DFT results

monoclinic ZrO2, substitutional Ir on the Zr site (IrZr), total spin moment of 1 μB in the -2 charge state and 0 μB in the -3 charge state by DFT (r2SCAN) (remark: one charge is never the lowest (negative U); the host also self-traps holes; such barriers missed their lab check, and real ones can be far lower) => Marcus barrier height for hole trapping at the defect with charge -3 1.83 eV
hexagonal La2O3 [#164], substitutional Ti on the La site (TiLa), total spin moment of 1 μB in the +2 charge state and 0 μB in the +1 charge state by DD-r²SCAN (remark: the host also self-traps holes; such barriers missed their lab check, and real ones can be far lower) => Marcus barrier height for hole trapping at the defect with charge +1 0.00 eV
zinc-blende InP [F-43m], interstitial P, net spin 0 μB at charge +3 and 1 μB at charge +2 by HISS (remark: one charge is never the lowest (negative U); one vibration describes it poorly; such barriers missed their lab check, and real ones can be far lower) => nonradiative electron capture barrier in the Marcus approximation, charge state +3 before capture 0.13 eV, classical thermal barrier for hole capture from the 1D configuration-coordinate model, starting charge state +2 0.08 eV, Marcus barrier height for hole trapping at the defect with charge +2 0.07 eV
low quartz (SiO2), Zr–vacancy defect pair (ZrSi–VO), total spin moment of 1 μB in the +1 charge state and 0 μB in the 0 charge state by DFT (r2SCAN) (remark: one charge is never the lowest (negative U); such barriers missed their lab check, and real ones can be far lower) => nonradiative electron capture barrier in the Marcus approximation, charge state +1 before capture 1.80 eV, classical thermal barrier for hole capture from the 1D configuration-coordinate model, starting charge state 0 0.09 eV, Marcus barrier height for hole trapping at the defect with charge 0 0.05 eV
c-Si, Au–Na defect pair (Au_Si–Na_i), total spin moment of 0 μB in the 0 charge state and 1 μB in the -1 charge state, with a metastable structure in the 0 charge state by hybrid DFT (HSE06) (remark: the spin is unsure; a lower electronic state was found; other motions may carry the capture; the carrier changes its orbital on the way; such barriers missed their lab check, and real ones can be far lower) => Marcus barrier height for hole trapping at the defect with charge -1 0.52 eV
monoclinic Ga2O3, S–vacancy defect pair (SO–VO), 3-fold Ga-coordinated O site (mean distance 1.91 Å) and 3-fold Ga-coordinated O site (mean distance 1.91 Å), total magnetic moment 0 μB for q = +2 and 1 μB for q = +1, metastable configuration for q = +2 by DD-r²SCAN (remark: one charge is never the lowest (negative U); one vibration describes it poorly; the host also self-traps holes; from an extrapolated curve; such barriers missed their lab check, and real ones can be far lower) => Marcus barrier height for hole trapping at the defect with charge +1 0.77 eV
corundum (Al2O3), C–vacancy defect pair (CO–VO), total spin moment of 0 μB in the +2 charge state and 1 μB in the +1 charge state, with a metastable structure in the +1 charge state by DD-r²SCAN (remark: it has rearranged away from the named sites; a lower electronic state was found; the carrier changes its orbital on the way; other motions may carry the capture; such barriers missed their lab check, and real ones can be far lower) => Marcus barrier height for hole trapping at the defect with charge +1 0.16 eV
rutile (TiO2), substitutional Y on the Ti site (YTi), total spin moment of 1 μB in the 0 charge state and 0 μB in the -1 charge state by hybrid DFT (HSE06) (remark: depends on the cell's size; from an extrapolated curve; such barriers missed their lab check, and real ones can be far lower) => nonradiative electron capture barrier in the Marcus approximation, charge state 0 before capture 0.66 eV
beta-Si3N4 [#176], P–vacancy defect pair (PSi–VN), N site with 3 Si ligands, mean bond length 1.74 Å, net spin moment 0 μB when the charge is -2 and 1 μB when it is -3 by hybrid DFT (HSE06) (remark: it has rearranged away from the named sites; other motions may carry the capture; such barriers missed their lab check, and real ones can be far lower) => Marcus barrier height for hole trapping at the defect with charge -3 1.21 eV
sinoite (Si2N2O), substitutional Mn on the Si site (MnSi), total spin moment of 2 μB in the +1 charge state and 3 μB in the 0 charge state by DFT (r2SCAN) (remark: such barriers missed their lab check, and real ones can be far lower) => Marcus barrier height for hole trapping at the defect with charge 0 0.00 eV
HfSiO4 [#141], substitutional La on the Hf site (LaHf), total spin moment of 2 μB in the +1 charge state and 1 μB in the 0 charge state by DD-r²SCAN (remark: the carrier changes its orbital on the way; such barriers missed their lab check, and real ones can be far lower) => Marcus barrier height for hole trapping at the defect with charge 0 0.02 eV
monoclinic HfO2, N–vacancy defect pair (NO–VO), 4-fold Hf-coordinated O site (mean distance 2.20 Å) and 4-fold Hf-coordinated O site (mean distance 2.20 Å), total magnetic moment 0 μB for q = -1 and 1 μB for q = -2, metastable configuration for q = -2 by hybrid DFT (HSE06) (remark: the pair isn't bound at some charges; from an extrapolated curve; such barriers missed their lab check, and real ones can be far lower) => nonradiative electron capture barrier in the Marcus approximation, charge state -1 before capture 0.15 eV